DFT results

Within GGA-PBEsol, Pca2₁ ZrO2 with 6.25% Sn on the cation sites ((111) film, +2% biaxial strain, Zr30Sn2O64 SQS cell, single domain, axis 1 = long axis, axis 3 ∥ P (fluorite reference)) (remark: not checked against measurements) is found to have a stiffness coefficient C44 of 76 GPa, a stiffness coefficient C55 of 55 GPa and a stiffness coefficient C66 of 97 GPa.
Within HSE, a pair made of a nitrogen dopant on an oxygen site and a zirconium dopant on an aluminum site in corundum (Al2O3) (charge -1, spin 1/2, about C1 symmetry, nucleus: Zr with 1 N at 2.06 Å and 5 O at 2.07 to 2.22 Å, part of the defect and with the most spin) (remark: not checked against measurements; the sign means little, as η is near 1) is found to have a quadrupolar coupling constant of ⁹¹Zr of -24.2 MHz and an EFG asymmetry parameter η of 0.97.
Within optB88-vdW//rev-vdW-DF2, the reaction Cu(hfac)2(g) + 2 [Al(CH3)2Cl]2(g) + 21/2 H2(g) → CuAl(s) + Al(hfac)(CH3)2(g) + 2 Al(CH3)Cl2(g) + CH3CCH(g) + C2H4(g) + 4 CH4(g) + 2 H2O(g) + 6 HF(g) (hfac: hexafluoroacetylacetonate) (remark: this method missed its lab check, putting depositions too far uphill) is found to have a ΔE_elec of reaction of -5.26 eV, a Gibbs free energy of reaction at 200 °C and 1 bar partial pressure of each gas of -7.43 eV, a Gibbs free energy of reaction at 300 °C and 1 bar partial pressure of each gas of -8.15 eV and a Gibbs free energy of reaction at 400 °C and 1 bar partial pressure of each gas of -8.83 eV.
Within optB86b-vdW on r2SCAN geometries, manganese diffusing interstitially in trigonal W2C (#162) is found to have a magnetic moment of Mn at the transition state of 0.84 Bohr magnetons.
Within PBEsol (partly with r2SCAN force constants) + T-matrix and Boltzmann transport, Cd on Si's site in β-Si3N4 (P63/m) (charge -2, no free-carrier scattering, 1e20 defects/cm³) (remark: the same calculation in r2SCAN missed its lab check on dopants that give free carriers; the defect's scattering is probably a little low; this method makes the pure crystal's conductivity far too high) is found to have an in-plane (⊥ c) lattice thermal conductivity at 300 K of 35.5 W/mK and a phonon thermal conductivity parallel to the c-axis at T = 300 K of 65.2 W/mK.
Within LAK with a full core hole on r2SCAN geometries, an O atom (of a hydroxyl; neighbours In at 2.01 Å (which has 5 O), In at 2.16 Å (6 O), In at 2.49 Å (5 O); H at 1.043 Å; 1.04 Å from the defect) at interstitial H (charge +1; as a hydroxyl; nearest metals In at 2.5 Å, In at 2.6 Å, In at 2.6 Å, In at 2.7 Å and In at 3.2 Å) in non-crystalline In–Ga–Zn oxide with [In]:[Ga]:[Zn] = 10:1:1 (1 eV broadening, energies calibrated against the measured ZnO peak) (remark: such values missed their lab check; a learned potential made the glass) is found to have an O K-edge onset energy (σ = 0.25 Mb) of 532.53 eV, an O K-edge XAS centroid (528–548 eV) of 539.98 eV, an O K-edge XAS peak position (1st of 2 peaks) of 533.8 eV and an energy of the 2nd of 2 peaks in the O K-edge XANES of 541.0 eV.
Within r2SCAN molecular dynamics, the recoil ejection of F from the surface of (101) surface of α-cristobalite SiO2 bearing 4.9 single silanols per nm², with 0.6 HF per nm² added (outward normal impulse on the fluorine atom, bound to 1 surface silicon atom and recessed 1.62 Å from the highest atom, 1.63 nm² simulation cell at 0 K) (remark: not checked against measurements) is found to have a minimum recoil energy for ejection of 8.45 eV and a threshold recoil energy normalized to the frozen-atom removal energy of 1.18.
BCl3(ads) on freestanding ML-MoSe2 (molecularly adsorbed at 0.66 per nm²) was studied in r2SCAN+rVV10, where its distortion energy of the surface on adsorption equals 0.00 eV, its molecular deformation energy on adsorption equals 0.00 eV, its adsorbate-slab interaction energy, excluding deformation energies equals -0.36 eV, its change in nonlocal dispersion energy on adsorption equals -0.27 eV, its ZPE change on adsorption equals 0.01 eV and its harmonic wavenumber of the highest-frequency adsorbate mode equals 940 cm^-1.
Within r2SCAN+rVV10, the band of the O-C stretch of CH3 bonded to O (mixed with the rock of CH3 bonded to O; one mode per cell) at the reacting site after the step Si-H* + Hf(MeCp)2Me(OMe) → Si-Hf(MeCp)2(OMe)* + CH4 on H-terminated Si(100)-(2×1) (one H per dimer atom) (A_cell = 1.2 nm²) (remark: the product may have lower forms) is found to have an average length of the stretching bonds of 1.391 Å, a Cartesian IFC between the bonded atoms in the bond direction of 23.0 eV/Å² and a participation of the named motion in the band of 50 %.
Sc-substituted BaZrO3 perovskite (2 Sc replacing Zr, 1 O vacancy, 8-f.u. cell) (minimum-energy configuration among those sampled, fully optimized, P4/mmm symmetry, a ≤ b ≤ c in pseudocubic notation) was studied in PBEsol on r2SCAN+rVV10 geometries (remark: not checked against measurements; its symmetry isn't settled), where its ⟨Z*_aa⟩ of Ba equals 2.67 e, its mean Born charge of barium in the b direction equals 2.67 e, its Born effective charge along c averaged over all Ba ions equals 2.83 e, its ⟨Z*_aa⟩ of Zr equals 5.93 e, its mean Born charge of zirconium in the b direction equals 5.93 e and its Born effective charge along c averaged over all Zr ions equals 6.04 e.
An O atom (bonded to 3 Ga; 2.65 Å from the defect) at an O vacancy holding one H (charge +1; as H on metal; the missing O was bonded to 2 Ga and 1 Zn; nearest metals Ga at 2.0 Å, Ga at 2.0 Å, Zn at 2.6 Å, Ga at 3.1 Å and Ga at 3.3 Å) in amorphous Ga-Zn oxide (Ga:Zn = 5:1) was studied in r²SCAN (remark: such values missed their lab check; a learned potential made the glass), where its ¹⁷O QCC (C_Q) equals 6.15 MHz and its EFG asymmetry parameter η equals 0.07.
Zn on Nb's site in Nb2N (P-31m) (rich limits set by the pure elements or spontaneous vacancies, ignoring other compounds) was studied in RPBE on r2SCAN geometries (remark: not checked against measurements), where its solution energy of Zn under Nb-rich conditions, relative to bulk Zn equals 2.18 eV and its solution energy of Zn under N-rich conditions, relative to bulk Zn equals 0.96 eV.
A pair made of hydrogen in an interstitial position and oxygen in an interstitial position in 4H-SiC (#186) (M_tot = 1 μ_B at q = 0, M_tot = 0 μ_B at q = -1, metastable state at q = 0) was studied in DD-r2SCAN (remark: one charge is never the lowest (negative U); such values missed their lab check), where its emission bandwidth at 0 K for electron capture by a center of charge 0 equals 0.64 eV.
Within rev-vdW-DF2, the reaction Si2H6* + Cl* → SiH3SiH2* + HCl* on Si/Ti-terminated C54-TiSi2(131) (axes a < b < c) (remark: this method missed its lab check; only an estimate, as no saddle converged; a reactant or product has no intact minimum) is found to have an E_act vs. separately adsorbed reactants of 2.19 eV.
Within PBEsol on HSE06 geometries, a pair made of a titanium dopant on a hafnium site and nitrogen in an interstitial position in monoclinic HfO2 (#14) (charge +2, spin 1/2, about C1 symmetry, nucleus: Ti with 7 O at 1.88 to 2.22 Å and 1 N at 2.59 Å, part of the defect, 2.59 Å from the atom with the most spin) (remark: not checked against measurements) is found to have a ⁴⁷Ti QCC of -34.0 MHz.
the reaction CHCCHCC* → CHCC* + CHC* on Al/Ir-terminated IrAl(110) precovered with 15.6 Al per nm² (1.02 nm² cell) was studied in rev-vdW-DF2 (remark: this method missed its lab check on clean surfaces' barriers; the surface itself rearranges; the barrier may be too high, as the path starts above the reactants' lowest state; the products may have a lower form, or attract), where its reverse reaction barrier with respect to separately adsorbed products equals 0.61 eV.
The etch reaction LaCl3(s) + HNMe2(g) → LaCl2(NMe2)(g) + HCl(g) of bulk solid phase of LaCl3 (P63/m) was studied in ωB97M-V//r2SCAN+rVV10 (remark: only r2SCAN+rVV10 has a lab check's verdict), where its overall reaction energy, normalized per atom removed equals 5.07 eV.
A Zn atom (bonded to 2 C, and to N of the surface) of intact adsorbed ZnMe2 on pristine TiN (100) facet (adsorbed at a surface density of 0.86 × 10¹⁴ per cm²) was studied in r2SCAN ΔSCF on r2SCAN+rVV10 geometries (remark: not checked against measurements), where its core-level Zn 2p3/2 binding-energy shift (relative to Zn bonded to 2 C in gaseous ZnMe2, after adding the adsorbate-free surface's work function) equals -3.91 eV, its initial-state part of the Zn 2p3/2 shift (relative to Zn bonded to 2 C in gaseous ZnMe2, after adding the adsorbate-free surface's work function) equals -0.77 eV and its final-state (screening) part of the Zn 2p3/2 shift (relative to Zn bonded to 2 C in gaseous ZnMe2, after adding the adsorbate-free surface's work function) equals -3.14 eV.
Within r2SCAN+rVV10, w-ZnS:Cd with Cd at 4.17% of cation sites (σ = 0, single SQS configuration, Zn46Cd2S48) (remark: not checked against measurements) is found to have a squared thickness-mode coupling factor k_t² of 0.4 %.
Within r²SCAN, an O atom (bonded to 2 In and 2 Zn; 2.95 Å from the defect) at interstitial H (charge -1; as H on metal; nearest metals Zn at 1.7 Å, In at 1.9 Å, In at 2.7 Å, In at 3.1 Å and In at 3.2 Å) in amorphous ternary oxide containing indium and zinc in a mole ratio of 2 to 1 (remark: such values missed their lab check; a learned potential made the glass; usually not the lowest form at this charge) is found to have a ¹⁷O QCC (C_Q) of 3.14 MHz and an EFG asymmetry parameter η of 0.31.
an O vacancy with added 2 H near the interface of amorphous HfO2 on monolayer MoS2 (1.1 Å into the amorphous HfO2 from interface 1) was studied in r2SCAN+rVV10 (remark: one site in one model; the defect moves or rebonds away from this site; a lower structure may be missing; not checked against measurements), where its binding energy against dissociation into 2 free H atoms (positive = bound), with charge +2 conserved equals 4.46 eV and its binding energy (positive if bound) relative to 2 free H atoms (Fermi level at the CBM of monolayer MoS2) equals 4.46 eV.
An O atom (bonded to 1 Ga and 3 Zn; 3.93 Å from the defect) at interstitial H (charge -1; as H on metal; nearest metals Zn at 1.7 Å, Zn at 1.8 Å, Ga at 3.1 Å, Zn at 3.1 Å and Ga at 3.2 Å) in non-crystalline In–Ga–Zn oxide with [In]:[Ga]:[Zn] = 3:2:1 was studied in r²SCAN (remark: not checked against measurements; a learned potential made the glass; usually not the lowest form at this charge; without the cell's charged background, about 0.2 eV higher per unit of positive charge; with the core hole its sign may differ), where its initial-state oxygen 1s core-electron binding energy minus its mean value in the film without defects equals -0.14 eV and its O 1s BE shift (initial state only, same atom, defective minus pristine) equals -0.13 eV.
A Ga atom (neighbours O at 1.81, 1.82 and 1.88 Å; H at 1.60 Å; nearest metal Ga at 3.14 Å; 1.6 Å from the defect) at interstitial H (charge -1; as H on metal; nearest metals Ga at 1.6 Å, Zn at 1.7 Å, Zn at 2.7 Å, Ga at 2.7 Å and Ga at 3.2 Å) in amorphous ternary oxide containing gallium and zinc in a mole ratio of 1 to 1 was studied in HSE06 on r2SCAN geometries (remark: such values missed their lab check; a learned potential made the glass; usually not the lowest form at this charge; includes a lasting rearrangement of the glass; the sign means little, as η is near 1), where its C_Q(⁷¹Ga) equals 13.6 MHz and its EFG asymmetry parameter η equals 0.99.
A C atom (bonded to 3 H and Si; one of 3 alike) of intact adsorbed SiHMe3 on bare, unpassivated (101) surface of the anatase polymorph of TiO2 (adsorbed at a surface density of 0.86 × 10¹⁴ per cm²) was studied in r2SCAN ΔSCF on r2SCAN+rVV10 geometries (remark: not checked against measurements), where its core-level C 1s binding-energy shift (relative to C bonded to 3 H and Si in gaseous SiHMe3) equals -0.26 eV, its initial-state part of the C 1s shift (relative to C bonded to 3 H and Si in gaseous SiHMe3) equals 0.70 eV and its final-state (screening) part of the C 1s shift (relative to C bonded to 3 H and Si in gaseous SiHMe3) equals -0.96 eV.
A primary knock-on nitrogen atom in Si2N2O (sinoite (c < b < a), bonded to 3 Si, 200-atom model, 0 K, kick ~3° from a bond line, into that neighbour, 3° from aiming at a bonded neighbour, 167° off c, trajectory line 0.1 Å from the Si atom 1.7 Å ahead) was studied in r2SCAN molecular dynamics (remark: this method missed its lab check in oxides; a lower window of damage may have been missed; from the kinematics of one head-on collision with a free atom), where its E_min of H ions to transfer E_d (any surviving defect) equals 283 eV, its E_min of He ions to transfer E_d (any surviving defect) equals 102 eV, its E_min of B ions to transfer E_d (any surviving defect) equals 72.0 eV, its E_min of F ions to transfer E_d (any surviving defect) equals 72.5 eV, its E_min of Ar ions to transfer E_d (any surviving defect) equals 92.1 eV and its E_min of As ions to transfer E_d (any surviving defect) equals 133 eV.
Within r2SCAN+rVV10//rev-vdW-DF2, HCHO* dissociation to CH2* and O* on the Mo(110) surface with 2.3 preadsorbed EtCp ligands per nm² (lateral cell area: 1.75 nm²) (remark: not checked against measurements) is found to have a ΔE_rxn (species adsorbed separately) of -1.69 eV.
Within LAK on r2SCAN geometries, a Ga atom (bonded to 4 O; 3.34 Å from the defect) at an O vacancy (charge +2; the missing O was bonded to 3 In and 1 Ga; nearest metals In at 2.4 Å, Ga at 2.5 Å, In at 2.5 Å, In at 2.6 Å and Ga at 3.3 Å) in amorphous ternary oxide containing indium and gallium in a mole ratio of 2 to 1 (remark: such values missed their lab check; a learned potential made the glass; includes a lasting rearrangement of the glass; the sign means little, as η is near 1) is found to have a C_Q(⁷¹Ga) of 19.1 MHz.
Within HSE, a nickel dopant on a lanthanum site in hexagonal La2O3 (total magnetic moment 3 μB for q = 0 and 2 μB for q = -1) (remark: the carrier changes its orbital on the way; from an extrapolated curve; such barriers missed their lab check, and real ones can be far lower) is found to have a classical barrier for electron capture at charge state 0 (configuration-coordinate diagram) of 1.07 eV.
Within r²SCAN, Vac_Nb-mediated In_Nb diffusion in cubic Nb (#229) (path: the lowest for long-range travel) is found to have a diffusion barrier of 0.65 eV.
Si_Al point defect close to the interface of amorphous Al2O3 on amorphous SiO2 (distance to interface 2 = 1.7 Å, in a-Al2O3, O coordination number 4) was studied in r²SCAN (remark: one site in one model; a metastable level in HSE06; the glass itself may hold the carrier; includes a wider rearrangement of the stack; not converged with the cell's size; the same calculation in HSE06 missed its lab check), where its thermodynamic charge-state transition energy (+1/0) measured from the valence band top of amorphous Al2O3 equals 4.30 eV.
the splitting of the silicon model compound Si(SiH3)F2-SiH3 at the Si-Si bond by the HF2⁻ anion in water (4 additional explicit H₂O, etchant at 1 mol L⁻¹, associative reaction path) was studied in ωB97M-V/C-PCM//B3LYP-D4 (remark: this method missed its lab check), where its Gibbs free energy of the product complex relative to the separated reactants at 25 °C equals -137.9 kJ/mol.
Within rev-vdW-DF2//r2SCAN+rVV10, the reaction CCTBA → CO* + C11H10Co2O5* (dissociative adsorption) on bare Ru(0001) (1.01 nm² cell) (remark: not checked against measurements) is found to have an adsorption energy before reaction (negative if bound) of -0.57 eV, an energy of the product relative to the separated reactants of -3.21 eV and an energy of the product at the best site found, relative to the separated reactants of -5.74 eV.